Simulation summary

Task: estimate the HSE06 result for the SrRuPF(100) surface (P4/nmm) (film 8.0 angstroms in thickness).
Answer: WF 3.42 eV

Task: estimate the PBEsol+D3(BJ)-ATM result for the UPtSn(10-10) surface (P-62m) (film 12.6 angstroms in thickness).
Answer: WF 3.38 eV